Computed values

SnIn2Cu6Pd6 (space group C2/m, No. 12) by SOGGA (remark: doubtful: it includes the strain energy of another functional's geometry) => alloy formation enthalpy from the C2/m parent compounds Pd2Cu2Sn and Pd2Cu2In 0.484 meV/atom